Simulation summary

Q: What does DFT (LDA) give for a (100)-oriented surface of tetragonal BaMgZnGa₂ [I-4m2] (4.5 Å thick layer)?
A: The density of states within about 0.2 eV of the Fermi level is 0.521 states/eV per atom.